transition-state theory on rev-vdW-DF2//r2SCAN+rVV10 gives the reaction SiH2* → Si* + H2(g) (elimination from an adsorbed fragment; the group's H leaves with one of its own H atoms) bridging the two atoms of one dimer (Si and Si) on otherwise H-covered Si(001)-2×1 (2.36 nm² cell) (remark: not checked against measurements; a higher saddle may lie on the way) a base-10 logarithm of the barrier-crossing rate constant in s⁻¹ at 400 °C of 1.3, a base-10 logarithm of the barrier-crossing rate constant in s⁻¹ at 600 °C of 4.3, a base-10 logarithm of the barrier-crossing rate constant in s⁻¹ at 800 °C of 6.1 and a base-10 logarithm of the barrier-crossing rate constant in s⁻¹ at 1000 °C of 7.4. transition-state theory on ωB97M-V//r2SCAN+rVV10 predicts that the reaction O-H* + SiPh(OMe)3 → O-SiPh(OMe)2* + MeOH (first ligand exchange) on α-cristobalite SiO₂(101) with 4.9 single Si-OH groups per nm² (periodic surface cell, 1.63 nm²) (remark: r2SCAN+rVV10 missed its lab check on barriers; a higher saddle may lie on the way) has a log k (base 10, s⁻¹) referenced to the adsorbed state, T = 100 °C of -4.2, a log k (base 10, s⁻¹) referenced to the adsorbed state, T = 200 °C of -0.9, a log k (base 10, s⁻¹) referenced to the adsorbed state, T = 300 °C of 1.3 and a log k (base 10, s⁻¹) referenced to the adsorbed state, T = 400 °C of 2.8. transition-state theory on HSE06-D3(BJ)//r2SCAN+rVV10 predicts that the reaction CH3* + H* → CH4(g) (recombinative desorption) at two top atoms that surface each other across a trough (Si-CH3 and Ge-H) on H-terminated Si(110) (except at the reaction site) (slab area 1.25 nm² per cell) (remark: r2SCAN+rVV10 missed its lab check on barriers) has a log10 of the rate constant of crossing the barrier in s⁻¹ (from the start of the path, 400 °C) of -6.5, a log10 of the rate constant of crossing the barrier in s⁻¹ (from the start of the path, 600 °C) of -2.0, a log10 of the rate constant of crossing the barrier in s⁻¹ (from the start of the path, 800 °C) of 0.8 and a log10 of the rate constant of crossing the barrier in s⁻¹ (from the start of the path, 1000 °C) of 2.8. transition-state theory on rev-vdW-DF2//r2SCAN+rVV10 predicts that the reaction Si2H6(g) → SiH3* + SiH3* (dissociative adsorption) at the two atoms of one dimer (bare Si and bare Si) on otherwise H-covered Si(001)-2×1, with one C atom in the nearest like top site that isn't bonded to the site (2.36 nm² cell) (remark: r2SCAN+rVV10 missed its lab check on barriers) has a log k (base 10, s⁻¹) referenced to the adsorbed state, T = 800 °C of 10.5 and a log k (base 10, s⁻¹) referenced to the adsorbed state, T = 1000 °C of 10.8. transition-state theory on HSE06-D3(BJ)//r2SCAN+rVV10 predicts that the reaction N-H* + SiMe2(NMe2)2 → N-SiMe(NMe2)2* + CH4 (first ligand exchange) on β-Si₃N₄(0001), surface coverage 6.0 NH₂ nm⁻² and 6.0 NH nm⁻² (periodic surface cell, 1.50 nm²) (remark: r2SCAN+rVV10 missed its lab check on barriers) has a log k (base 10, s⁻¹) referenced to the adsorbed state, T = 100 °C of -22.7, a log k (base 10, s⁻¹) referenced to the adsorbed state, T = 200 °C of -15.4, a log k (base 10, s⁻¹) referenced to the adsorbed state, T = 300 °C of -10.7 and a log k (base 10, s⁻¹) referenced to the adsorbed state, T = 400 °C of -7.3.